* bare TiN(100) slab, reaction Ru(EtCp)2 → C14H17Ru* + H* (by C-H scission, on the surface's metal atoms; Ru(EtCp)2 = bis(ethylcyclopentadienyl)ruthenium) at a full inhibitor layer of pentanenitrile (bound by BuCN → C5H8N* + ½ H2; 2.8 per nm²), less one molecule per cell,, 1.78 nm² periodic slab model: optB88-vdW//r2SCAN+rVV10 (remark: not checked against measurements; its electronic state is in doubt; other bonds change too) reaction energy from the separated reactants to the adsorbed products -0.04 eV
* amorphous SiO2 with 4.1 F per nm², reaction Hf(NEtMe)4 → Hf(NEtMe)3* + NEtMe* (opening one of the surface's Si-O bonds; Hf(NEtMe)4 = tetrakis(ethylmethylamido)hafnium), 1.45 nm² cell: r2SCAN+rVV10 (remark: not checked against measurements; one patch of a glass that a learned potential made; the slab has a lower form) energy of the adsorbed products relative to the separated reactants, with surface annealing -1.72 eV
* aminated monoclinic HfO2(001), with 3.8 bridging NH2 and 3.8 bridging OH per nm², reaction O-H* + MoCl5 → O-MoCl4* + HCl, 1.06 nm² cell: optB88-vdW//r2SCAN+rVV10 (remark: not checked against measurements; the slab has a lower form) reaction energy from the separated reactants to the adsorbed products -1.49 eV, net reaction energy with reactants and products at infinite separation -1.03 eV, desorption energy E_des of the gas-phase product 0.46 eV
* amorphous WO3 with 4.1 OH per nm² (a model of tungsten's native oxide), carrying the product of O-H* + Ru(cymene)(chd) → O-Ru(chd)(cymene·H)*, reaction Ru(chd)(cymene·H)* + H2 → RuH(chd)* + cymene·H2 (with further changes of bonds), 1.46 nm² cell: optB88-vdW//r2SCAN+rVV10 (remark: not checked against measurements; one patch of a glass that a learned potential made; other bonds change too) reaction energy from the separated reactants to the adsorbed products -0.21 eV, net reaction energy with reactants and products at infinite separation 1.44 eV, desorption energy E_des of the gas-phase product 1.65 eV
* Si0.5Ge0.5(100)-(2×1):H (1 H per dimer atom), reaction Ge-H* + SiCl4 → Ge-Cl* + SiHCl3, 1.22 nm² periodic slab model: HSE06-D3(BJ)//r2SCAN+rVV10 (remark: not checked against measurements; one random arrangement of the alloy) reaction energy from the separated reactants to the adsorbed products -0.42 eV, net reaction energy with reactants and products at infinite separation 0.02 eV, desorption energy E_des of the gas-phase product 0.43 eV
* bare Cu(111), reaction C6H5S* + H2 → PhSH + H* at a full inhibitor layer of benzenethiol (bound by PhSH → C6H5S* + ½ H2; 5.4 per nm²), 1.48 nm² cell: r2SCAN+rVV10 (remark: this method missed its lab check on layers' densities and losses) reaction energy from the separated reactants to the adsorbed products 0.41 eV, net reaction energy with reactants and products at infinite separation 1.31 eV, net reaction energy with reactants and products at infinite separation and the surface annealed 0.89 eV, desorption energy E_des of the gas-phase product 0.90 eV
* Mo(110) (clean surface), reaction Mo(CO)6 → Mo(CO)5* + CO* at a full inhibitor layer of iodoethane (bound by EtI → C2H5* + I*; 2.6 per nm²), less one molecule per cell,, 1.54 nm² periodic slab model: r2SCAN+rVV10 (remark: not checked against measurements; other bonds change too; the inhibitors move aside, over an unknown barrier) reaction energy from the separated reactants to the adsorbed products -3.85 eV
* W(110) (clean surface), reaction AlMe3 → AlMe2* + Me* (AlMe3 = trimethylaluminium) at a full inhibitor layer of butanethiol (bound by BuSH → C4H9S* + ½ H2; 6.1 per nm²), 1.48 nm² periodic slab model: optB88-vdW//r2SCAN+rVV10 (remark: not checked against measurements; the inhibitors move aside, over an unknown barrier) reaction energy from the separated reactants to the adsorbed products 2.21 eV
* bare cubic-phase TaN(100) with a distortion, reaction Ru(EtCp)2 → Ru(EtCp)* + EtCp* (Ru(EtCp)2 = bis(ethylcyclopentadienyl)ruthenium), 1.54 nm² periodic slab model: optB88-vdW//r2SCAN+rVV10 (remark: not checked against measurements; a structure isn't fully relaxed; its electronic state is in doubt; the ideal slab's distortion is peculiar to this cell) energy of the adsorbed products relative to the separated reactants, with surface annealing -2.34 eV
* native-oxide model for ruthenium consisting of a disordered RuO2 layer on Ru(0001) with 3.8 OH per square nanometre, reaction O-H* + AlMe3 → O-AlMe2* + CH4 (AlMe3 = trimethylaluminium), 1.57 nm² periodic slab model: optB88-vdW//r2SCAN+rVV10 (remark: not checked against measurements; its electronic state is in doubt; one patch of a glass that a learned potential made; the reference surface relaxed to a lower form) reaction energy from the separated reactants to the adsorbed products -2.42 eV, net reaction energy with reactants and products at infinite separation -2.23 eV, net reaction energy with reactants and products at infinite separation and the surface annealed -2.34 eV, desorption energy E_des of the gas-phase product 0.20 eV
* Ru(0001) (clean surface), reaction Ru(EtCp)2 → C14H17Ru* + H* (by C-H scission; Ru(EtCp)2 = bis(ethylcyclopentadienyl)ruthenium) at a full inhibitor layer of (diethylamino)trimethylsilane (bound by SiMe3(NEt2) → SiC7H18N* + ½ H2; 1.9 per nm²), less one molecule per cell,, 1.57 nm² periodic slab model: r2SCAN+rVV10 (remark: not checked against measurements; the inhibitors move aside, over an unknown barrier) reaction energy from the separated reactants to the adsorbed products -2.36 eV
* bare C54-phase TiSi2(001), reaction C4H12NSi* → CH3* + C3H9NSi* at a full inhibitor layer of bis(dimethylamino)dimethylsilane (bound by SiMe2(NMe2)2 → SiC4H12N* + C2H6N*; 1.3 per nm²), 1.57 nm² periodic slab model: rev-vdW-DF2//r2SCAN+rVV10 (remark: r2SCAN+rVV10 missed its lab check on layers' densities and losses; the products may lie far above their lowest places; the slab has a lower form) reaction energy with products adsorbed 0.50 eV